| formula | symmetry | functional | remark | squared Drude plasma energy (along a) [eV²] | squared Drude plasma energy (along b) [eV²] | squared Drude plasma energy (along c) [eV²] |
|---|---|---|---|---|---|---|
| orthorhombic CoYSi2 | Cmcm | r2SCAN with spin–orbit coupling | not checked against measurements | 24.9 | 7.82 | 32.8 |